Calculations on gaseous SnH2Me (name: dihydrido(methyl)tin) with binary-encounter-Bethe (BEB) theory on Hartree-Fock orbitals with an ωB97M-V threshold (remark: this method missed its lab check) yield a peak total electron-impact ionization cross section of 8.20 Å².